| formula | case | method | remark | ⁹⁵Mo nuclear quadrupole coupling constant [MHz] |
|---|---|---|---|---|
| 4H-silicon carbide | Mo_Si center, 4H polytype, charge 0, spin 1, on the quasi-cubic site of Si, about C3v symmetry, nucleus: Mo with 4 C at 2.02 to 2.07 Å, part of the defect and with the most spin | r2SCAN on HSE06 geometries | not checked against measurements | -0.95 |